Formula	Case	Functional	Remark	Electronic energy change of the reaction, ΔE [eV]	ΔG_rxn (200 °C, each gas at 1 bar) [eV]	ΔG_rxn (300 °C, each gas at 1 bar) [eV]	ΔG_rxn (400 °C, each gas at 1 bar) [eV]
the reaction Ru(PhEt)(chd)(g) → Ru(s) + PhEt(g) + C6H6(g) + H2(g)	PhEt: ethylbenzene, chd: 1,3-cyclohexadiene	RPBE//rev-vdW-DF2	this method missed its lab check, putting depositions too far uphill	-1.39	-3.07	-3.37	-3.67
the reaction Rh(acac)(cod)(g) + 23/4 HCHO(g) → Rh(s) + 27/4 CH2CO(g) + CO(g) + 17/4 CH4(g)	acac: acetylacetonate, cod: 1,5-cyclooctadiene	optB88-vdW//rev-vdW-DF2	this method missed its lab check, putting depositions too far uphill	1.80	-3.10	-4.01	-4.91
reaction 5 [AlH(CH3)2]2(g) + TiI4(g) → TiAl2(s) + 4 Al(CH3)3(g) + 4 Al(CH3)2I(g) + 5 H2(g)	-	rev-vdW-DF2	this method missed its lab check, putting depositions too far uphill	2.11	-3.09	-4.09	-5.10
the reaction MoI4(g) + 2 H2O(g) → Mo(s) + O2(g) + 4 HI(g)	-	RPBE//rev-vdW-DF2	this method missed its lab check, putting depositions too far uphill	5.85	4.24	4.01	3.77
reaction 1/2 Mo(s) + HI(g) → 1/2 MoI2(s) + 1/2 H2(g)	-	RPBE//rev-vdW-DF2	not checked against measurements	-0.55	-0.06	0.03	0.12
reaction 3/2 [RhCl3]2(g) + 7 SiH4(g) → Rh3Si4(s) + 3 SiHCl3(g) + 25/2 H2(g)	-	RPBE//rev-vdW-DF2	this method missed its lab check, putting depositions too far uphill	-16.03	-19.47	-20.10	-20.77
reaction Co(iPr-dad)2(g) + SiH4(g) → CoSi(s) + 2 CH3CH(CH3)NCCHNC(CH3)CH3(g) + 4 H2(g)	iPr-dad: 1,4-diisopropyl-1,4-diazabutadiene	rev-vdW-DF2	this method missed its lab check, putting depositions too far uphill	2.27	-1.20	-1.81	-2.42
reaction 2 NiCp2(g) + 3/2 SiH3Cl(g) → Ni2Si(s) + 4 CpH(g) + 1/2 SiHCl3(g)	-	optB88-vdW//rev-vdW-DF2	this method missed its lab check, putting depositions too far uphill	-3.50	-3.94	-4.08	-4.20
the reaction Ti(CH3CH(CH3)O)4(g) + 5 Al(CH3)3(g) → TiAl(s) + 4 Al(CH3CH(CH3)O)(CH3)2(g) + 7/3 CH3CCH(g) + 35/6 H2(g)	-	optB88-vdW//rev-vdW-DF2	this method missed its lab check, putting depositions too far uphill	6.77	2.48	1.78	1.08
reaction Nb(CH3)3Cl2(g) + 3 SiH4(g) → NbSi2(s) + SiCl2(g) + 9/2 H2(g) + 3 CH4(g)	-	rev-vdW-DF2	this method missed its lab check, putting depositions too far uphill	-3.50	-5.69	-6.15	-6.61
the reaction 31 NiCp2(g) + 12 SiCl4(g) + 55 H2(g) → Ni31Si12(s) + 62 CpH(g) + 48 HCl(g)	-	RPBE//rev-vdW-DF2	this method missed its lab check, putting depositions too far uphill	-16.42	-25.71	-28.56	-31.13
reaction Ir(MeCp)(chd)(g) + 63/2 O3(g) → Ir(s) + 12 CO2(g) + 63/2 O2(g) + 15/2 H2O(g)	chd: 1,3-cyclohexadiene	r2SCAN+rVV10//rev-vdW-DF2	this method missed its lab check, putting depositions too far uphill	-122.40	-134.72	-137.41	-140.03